crystal & case & functional & remark & segregation energy from substitutional solution in the NiAl bulk (negative when the solute is bound) [eV] \\
\hline
Ti substituting for Al at the coincidence interface of NiAl(110) with Ta-terminated WC-type TaN(0001) & substituting on the most compressed Al site, one solute atom per 1.51 nm², matched at 13:20 surface cells, rotated by 16.1°, TaN strained by 1.5% and -0.6% & r2SCAN & not checked against measurements; an idealized interface, with no sites tried inside the TaN & 0.29 \\
Mo in place of Ni at the Σ = 9 (221) symmetric tilt grain boundary (tilt axis [1$\bar{1}$0]) in CsCl-type NiAl & Ni substitutional site, 2.7 Å off the boundary plane, 1 solute/0.74 nm² & r2SCAN & not checked against measurements & 0.42 \\
P substituting for Ni at the coincidence interface of NiAl(110) with N-terminated wurtzite AlN(000$\bar{1}$) & substitutional on Ni (2.8 Å from the interface plane, one solute per 0.93 nm²), 8:11 commensurate cells, misorientation 12.4°, AlN strains 3.7% and -2.7% & r2SCAN & not checked against measurements; an idealized interface, with no sites tried inside the AlN & -2.05 \\